Computed values

| Formula | Symmetry | Case | Theory | Remark | Result |
|---|---|---|---|---|---|
| Ti-Ta-Mo-Ru compound TiTaMoRu | F-43m | Hf substituting for Ta, sublattice concentration 1/8 | DFT (PBEsol) | - | D(E) averaged from about 0.4 eV below to about 0.4 eV above EF 0.693 states/eV per atom |
| niobium platinum boride (NbPtB) | Cmcm | neutral Nb-site vacancy, cell size N_atoms = 30 | DFT (PBEsol) | - | D(E) averaged from about 0.4 eV below to about 0.4 eV above EF 0.470 states/eV per atom |
| Cu3PSe4 | Pmn21 | Ti substituting for Cu (site 1 of 2), sublattice concentration 1/12 | r²SCAN+D3(BJ)-ATM | - | theoretical electronic gap between occupied and empty levels 0.000 eV |
| YSc7N8 | Pmmm | - | r2SCAN meta-GGA | - | lattice parameter along the a axis 3.213 angstrom; cell length b 4.563 angstrom; cell length c 12.88 angstrom |
| Ti-Au-Al compound TiAuAl | F-43m | - | r²SCAN0 | - | theoretical largest eigenvalue gap in the neighborhood of the Fermi level 1.861 eV; theoretical electronic gap between occupied and empty levels 1.861 eV |
| Mg-In-Ga compound Mg5In6Ga | Immm | (001) facet, d_slab = 13.5 Å | N12 | doubtful | D(E) averaged from about 0.2 eV below to about 0.2 eV above EF 0.442 states/eV per atom |
| vanadium zinc aluminum carbide (V4ZnAlC2) | P-6m2 | (11-20) facet, d_slab = 5.8 Å | DFT (PBEsol) | - | D(E) averaged from about 0.2 eV below to about 0.2 eV above EF 0.865 states/eV per atom |
| Mg-Pt compound Mg2Pt | I4/mcm | (101) facet, d_slab = 10.5 Å | r2SCAN meta-GGA | doubtful | D(E) averaged from about 0.2 eV below to about 0.2 eV above EF 0.379 states/eV per atom |
| TiCoSi | P21/m | (010) surface, 3.6 Å film | r2SCAN meta-GGA | doubtful: it includes the strain energy of another functional's geometry | surface energy σ 2.48 J/m² |
| Hf3Sn2S2Se8 | P-3m1 | Pb substituting for Sn, 1 in 6 | HSE06+D3(BJ) | - | theoretical electronic gap between occupied and empty levels 0.542 eV |
| barium hafnium tin oxide (Ba4HfSn3O12) | R-3m | - | DFT (PBEsol) | - | mh* (harmonic average over directions) 1.620 m_e |
| ordered InAs0.6Sb0.4(100) | C2/m | d_slab = 9.3 Å | SCAN+rVV10 | - | D(E) averaged from about 0.2 eV below to about 0.2 eV above EF 0.464 states/eV per atom |
| orthorhombic YbLaO3 | Pnma | neutral O-site vacancy (4-fold site), cell size N_atoms = 40 | DFT (PBEsol) | - | average outward displacement of the defect's nearest neighbors 0.172 angstrom; largest displacement of a host atom 0.222 angstrom |
| strontium ruthenium rhodium germanide (Sr2RuRhGe2) | P-4m2 | neutral Ru-site vacancy, cell size N_atoms = 24 | r2SCAN meta-GGA | - | average outward displacement of the defect's nearest neighbors -0.070 angstrom; largest displacement of a host atom 0.127 angstrom |
| Y2SSe2(010) | Immm | d_slab = 5.6 Å | HSE06 hybrid DFT | - | surface energy σ 0.37 J/m² |
| UOTe | P4/nmm | neutral Te-site vacancy, cell size N_atoms = 24 | r2SCAN meta-GGA | doubtful | spin polarization around the Fermi energy 98.07 % |
| Cd4MgSeTe4 | Cm | As substituting for Te (site 3 of 4), sublattice concentration 1/12 | HSE06 hybrid DFT | doubtful: it includes the strain energy of another functional's geometry | substitution energy 2.31 eV |
| barium oxide (Ba4O3) | P-43m | - | DFT (PBEsol) | - | GH 10.39 GPa; Young's modulus (Voigt–Reuss–Hill average) 28.35 GPa; C11 43.99 GPa; C12 30.38 GPa; C44 13.79 GPa; ν_VRH 0.365 |
| Zr3NO | R-3 | neutral interstitial Zr, 30-atom simulation cell, with respect to the elemental phases | r2SCAN meta-GGA | - | E_form 5.37 eV |
| Sr-Au-Zn-Sn compound Sr2AuZn4Sn3 | P-4m2 | neutral Sr-site vacancy, 30-atom simulation cell, with respect to the elemental phases | r²SCAN+SOC | doubtful: it includes the strain energy of another functional's geometry | E_form 3.11 eV |
| cesium vanadium selenide (CsVSe2) | C2/c | (001) facet, d_slab = 5.3 Å | DFT (PBEsol) | - | maximum site-projected spin moment 1.702 μ_B |
| scandium silver germanide (Sc3Ag4Ge2) | P31m | neutral Ag-site vacancy (9-fold site), 27-atom simulation cell, with respect to the elemental phases | DFT (PBEsol) | - | E_form 0.34 eV |
| Ta3Nb2VC6 | C2/m | (010) surface, 14.0 Å film | r²SCAN+SOC | - | theoretical Eg 0.00 eV |
| Ti-Mo compound TiMo7 | R-3m | - | r²SCAN+SOC | - | D(E) averaged from about 0.4 eV below to about 0.4 eV above EF 0.506 states/eV per atom |